Calculated properties

IrMn2Ti3 in P4/mmm, #123 / r2SCAN + spin-orbit coupling / orbital contribution to the Mn magnetic moment with spins oriented along the c axis: 0.020 μB / orbital contribution to the Ir magnetic moment with spins oriented along the c axis: 0.015 μB / μ_orb of Mn (spins ∥ a): 0.021 μB
NiPd2Pt6 in C2/m / r2SCAN meta-GGA / average QTAIM atomic volume of Ni: 9.8 Å^3 / average QTAIM atomic volume of Pd: 14.0 Å^3 / average QTAIM atomic volume of Pt: 15.9 Å^3
film of cubic TaN(100) on NbP(001) / r2SCAN+rVV10 (remark: the work of separation and contact potential missed their lab checks) / ideal work of separation: 1.80 J/m2 / work function difference (TaN minus NbP): -0.72 eV
PtMgLa in P-62m, #189 / r2SCAN meta-GGA / position of the lowest plasmon resonance: 10.91 eV
film of GeSb2Te4(0001) on CaAgAs(10-10) / r2SCAN+rVV10 / ideal work of separation: 0.75 J/m2 / d_min (film–substrate): 3.11 Å
Pt8Co2V in C2/m, #12 / r2SCAN + spin-orbit coupling / anisotropy energy E_ani: 1.7 meV per magnetic atom
Li3AuO2 in P42/mnm, 197Au Mössbauer spectrum / r2SCAN meta-GGA / Mössbauer quadrupole splitting of gold: -5.28 mm/s / Au-site Vzz: -49.8 ×10²¹ V/m² / gold electric field gradient (EFG) asymmetry parameter: 0.07
TaSi2 on H-terminated diamond(001) / r2SCAN meta-GGA / areal energy density of the interface: 2.11 J/m2
GaZn2AuLa in Imm2, #44 / r2SCAN meta-GGA / magnitude of e²qQ/h at the Au site: 90.8 MHz / maximum gold nuclear quadrupole resonance (NQR) frequency: 45.6 MHz
Zr5Au3S in P63/mcm, 197Au Mössbauer spectrum / r2SCAN meta-GGA / Mössbauer quadrupole splitting of gold: 2.38 mm/s / Au-site Vzz: 21.7 ×10²¹ V/m² / gold electric field gradient (EFG) asymmetry parameter: 0.44
MgMnPt4Al2 in R-3m / r2SCAN + spin-orbit coupling / orbital contribution to the Mn magnetic moment with spins oriented along the c axis: 0.017 μB / μ_orb of Mn (spins ∥ a): 0.019 μB
VTeSe4 in C2/m, #12 / r2SCAN + spin-orbit coupling / local orbital moment on V with [−0.22 0 1] as the spin quantisation axis: -0.028 μB
InZn5Sr12 in Immm, #71 / r2SCAN meta-GGA / In-site Vzz: -3.76 ×10²¹ V/m² / indium electric field gradient (EFG) asymmetry parameter: 0.77 / magnitude of e²qQ/h at the In site: 70.3 MHz / maximum indium nuclear quadrupole resonance (NQR) frequency: 11.1 MHz
IrCo2V in P4/mmm, #123 / r2SCAN meta-GGA / universal anisotropy index (5G_V/GR + KV/KR − 6): 1.2
Pd5FeP in P4/mmm, #123 / r2SCAN + spin-orbit coupling / orbital contribution to the Fe magnetic moment with spins oriented along the c axis: 0.065 μB / μ_orb of Fe (spins ∥ a): 0.058 μB
Bi2Ba5O10 in Cc, #9, conduction electrons / r2SCAN + spin-orbit coupling / thermopower S with 1e+18 carriers/cm³ at 300 K: -441 μV/K / thermopower S with 1e+19 carriers/cm³ at 300 K: -248 μV/K / thermopower S with 1e+20 carriers/cm³ at 300 K: -88 μV/K / thermopower S with 1e+21 carriers/cm³ at 300 K: -8 μV/K
Rh5NiMg2B2 in P4/mbm, #127 / r2SCAN + spin-orbit coupling / magnetocrystalline anisotropy K: 0.74 MJ/m³ / anisotropy energy E_ani: 0.58 meV per magnetic atom
Ti3Pt4Sb4 in I-42m / HSE06 + spin-orbit coupling / Sa (undoped, 600 K): 309 μV/K / Sa (undoped, 900 K): 153 μV/K / thermopower S (undoped, c direction, 600 K): -151 μV/K / thermopower S (undoped, c direction, 900 K): 0 μV/K
ZnBaPF in P4/nmm, #129 / GW (G₀W₀@r2SCAN) / theoretical energy band gap: 1.59 eV
MnBaC in P4/nmm, #129 / r2SCAN+rVV10 / Ba-site Vzz: -19.9 ×10²¹ V/m² / barium electric field gradient (EFG) asymmetry parameter: 0.00 / magnitude of e²qQ/h at the Ba site: 114 MHz / maximum barium nuclear quadrupole resonance (NQR) frequency: 56.8 MHz / Mn-site Vzz: 5.32 ×10²¹ V/m² / manganese electric field gradient (EFG) asymmetry parameter: 0.00
Fe2RuGe in Pmmm / r2SCAN + spin-orbit coupling / magnetocrystalline anisotropy K: 0.040 MJ/m³ / anisotropy energy E_ani: 0.0064 meV per magnetic atom
Al2ZnRh4Ni in P4/mmm, #123 / r2SCAN + spin-orbit coupling / magnetocrystalline anisotropy K: -0.22 MJ/m³ / anisotropy energy E_ani: -0.15 meV per magnetic atom
Ca2IrCu2 in C2/c / r2SCAN meta-GGA / Ir-site Vzz: -14.7 ×10²¹ V/m² / iridium electric field gradient (EFG) asymmetry parameter: 0.07
Hf3Fe2In in P4/mmm / r2SCAN + spin-orbit coupling / magnetocrystalline anisotropy K: 0.64 MJ/m³ / anisotropy energy E_ani: 0.21 meV per magnetic atom
Ge2Sb2Te5(0001) with a CuS(0001) overlayer / r2SCAN+rVV10 with HSE06 band edges (remark: this method failed a lab check: a barrier's change between two metals on one substrate) / Schottky barrier Φn: 0.33 eV / Schottky barrier Φp: -0.03 eV
Zr3HfO8 in P1, #1, Al_Hf, at the allowed chemical potentials that minimize its formation energy / r2SCAN with HSE06 band edges / formation energy for EF in the middle of the band gap: 0.98 eV
Y2FeSi2 in Immm / r2SCAN + spin-orbit coupling / μ_orb of Y (spins ∥ b): -0.002 μB / μ_orb of Fe (spins ∥ b): 0.056 μB / local orbital moment on Y with [1 0 0.09] as the spin quantisation axis: -0.001 μB / local orbital moment on Fe with [1 0 0.09] as the spin quantisation axis: 0.062 μB
film of HfN(100) on In2O3(100) / r2SCAN+rVV10 (remark: this method failed a lab check: work of separation) / ideal work of separation: 1.85 J/m2
RbNaAu2Se2 in Amm2, 197Au Mössbauer spectrum / r2SCAN+rVV10 / Mössbauer quadrupole splitting of gold: -4.84 mm/s / Au-site Vzz: -45.6 ×10²¹ V/m² / gold electric field gradient (EFG) asymmetry parameter: 0.04
RhPt9Zn2 in P4/mmm / r2SCAN + spin-orbit coupling / orbital contribution to the Rh magnetic moment with spins oriented along the c axis: -0.002 μB / μ_orb of Rh (spins ∥ a): 0.024 μB
Ruddlesden–Popper Ti2Sr3O7 in I4/mmm, #139, Al_Ti / r2SCAN with HSE06 band edges / charge-state transition level (+/0) referenced to the VBM: 0.64 eV
V3AlO9 in C2/c, #15, Mn_V, on the 4e position, fractional coordinates 0, 0.49, 0.25 / r2SCAN with HSE06 band edges (remark: further charges may be stable) / charge-state transition level (2+/+) referenced to the VBM: 0.60 eV / charge-state transition level (2+/+) under the CBM: 3.30 eV / charge-state transition level (+/0) referenced to the VBM: 1.34 eV / charge-state transition level (+/0) under the CBM: 2.56 eV / charge-state transition level (0/-) referenced to the VBM: 2.91 eV / charge-state transition level (0/-) under the CBM: 0.98 eV